amorphous Ta2O5 with 4.7 OH per nm², bis(ethylcyclopentadienyl)ruthenium adsorbed on a full inhibitor layer of butanethiol (bound by BuSH + OH* → C4H9S* + H2O; 3.1 per nm²), less one molecule per cell,, 1.27 nm² cell by transition-state theory on ωB97M-V//r2SCAN+rVV10 (remark: not checked against measurements; one patch of a glass that a learned potential made; the slab has a lower form; with estimated vibrations) -> Arrhenius activation energy for molecular desorption (250 °C) 1.45 eV, log10 of the molecular desorption rate constant in s⁻¹ at 150 °C 1.0, log10 of the molecular desorption rate constant in s⁻¹ at 250 °C 4.3, log10 of the molecular desorption rate constant in s⁻¹ at 350 °C 6.5